DFT results

Crystal & Symmetry & System & Method & Remark & Result \\
\hline
monoclinic ZrO2 & P21/c & interstitial C, in its lowest form at each charge & DFT-HSE06 & not checked against measurements & hydrostatic strain-induced shift in formation energy for charge state q = +4 at ΔV/V = -1.5%, with EF at the valence band maximum 293 meV; hydrostatic strain-induced shift in formation energy for charge state q = +4 at ΔV/V = +1.5%, with EF at the valence band maximum -323 meV; strain-induced shift in formation energy under -2% in-plane biaxial strain on (001), q = +4, EF = E_VBM -284 meV; strain-induced shift in formation energy under +2% in-plane biaxial strain on (001), q = +4, EF = E_VBM -79 meV; ΔE^f (q = +4, EF = Ev, σ ∥ [100], ε = -1%) 62 meV; ΔE^f (q = +4, EF = Ev, σ ∥ [100], ε = +1%) -66 meV \\
formation of the OH⁺/F⁻ ion pair in electron collisions with free HOF molecules & - & - & B2GP-PLYP-D3(BJ)//ωB97X-D3(BJ) & not checked against measurements & thermochemical threshold at 0 K 11.43 eV \\
a free-standing (011) film of 8 cation layers cut from polar orthorhombic (Pca21) HfO2 & - & polar axis c, at +1.5% biaxial strain, with 1 × (OH⁻ added on the positive face and H⁺ added on the negative face) per 38 Å² cell & PBEsol on r²SCAN+rVV10 geometries & not checked against measurements; sensitive to the arrangement of H & vacuum level (VL) offset of the +P face with respect to the −P face 1.41 eV \\
bare Co(0001) & - & surface Co atom (bonded to H and 9 Co; level with the adsorbate-free surface's top heavy atom; one of 2 alike) beside reacted trisilylamine (split into H8NSi3 (on Co) and H (on Co)), coverage 1.19 per nm² & r²SCAN ΔSCF on r²SCAN+rVV10 geometries & its lab check passed, but had no case like this; its calibration, in a metal, may not carry over; other products may be lower; about the mean of a spin-split line & Co 2p3/2 core-level binding energy (CLBE, Fermi-level reference, aligned to one measured peak) 778.34 eV \\
amorphous Si3N4 with 4.3 F and 4.3 NH per nm² & - & reaction HfCl4 → HfCl3* + Cl* (opening one of the surface's Si-N bonds), 1.16 nm² cell & optB88-vdW//r²SCAN+rVV10 & not checked against measurements; its edge-sharing tetrahedra may be unusually reactive; one patch of a glass that a learned potential made; the slab has a lower form & ΔEr for forming the adsorbed products from the non-interacting reactants -0.49 eV \\
La2Ni5C3 & P4/mbm & r2SCAN structure & LAK + Boltzmann transport with a constant mean free path & the same calculation in r2SCAN missed its lab check & 1/(e·abs(mean RH)) at 295 K 0.161 ×10²² cm⁻³; Hall mobility per nanometre of carrier mean free path (T = 295 K) 4.52 cm²/Vs \\
an isolated pair of neutral B and Ar atoms & - & lowest electronic state found, relative to the separate atoms & scalar-relativistic PBE0 & not checked against measurements & E_int at R = 2.2 Å 0.426 eV; E_int at R = 2.4 Å 0.216 eV; E_int at R = 2.6 Å 0.101 eV; E_int at R = 2.8 Å 0.041 eV; E_int at R = 3 Å 0.012 eV \\
amorphous oxide with a metal composition of In:Ga:Zn = 1:3:6 & - & Zn atom (bonded to 4 O; 1.87 Å from the defect) at an O vacancy (charge +2; the missing O was bonded to 1 Ga and 2 Zn; nearest metals Zn at 1.9 Å, Ga at 2.4 Å, Zn at 2.5 Å, Ga at 2.8 Å and Zn at 3.6 Å) & DFT-r2SCAN & such values missed their lab check; a learned potential made the glass & ⁶⁷Zn quadrupole coupling constant (C_Q) -10.7 MHz; EFG tensor asymmetry 0.48 \\